DFT-r2SCAN run on Fe₅Al₄Si in P4/mmm finished: crystallographic density Dx = 5.72 g/cm^3, formation energy with respect to competing phases = 29 meV atom⁻¹, atomization energy per atom = 4.47 eV/atom, density of states at the Fermi level = 0.39 per eV per atom
DFT-r2SCAN run on LaNi₃B in Imma, (0 1 0) slab, spin-unpolarized finished: γ_surf = 1.73 J/m^2
DFT-r2SCAN run on SrSi4O9 in P-6c2 finished: crystallographic density Dx = 3.43 g/cm^3, formation energy with respect to competing phases = 33 meV atom⁻¹, atomization energy per atom = 6.34 eV/atom
the study of doping limits (r2SCAN, against HSE06's band edges) run on NaBa₂IO₆ in Fm-3m finished: p-type doping limit above the VBM = 0.86 eV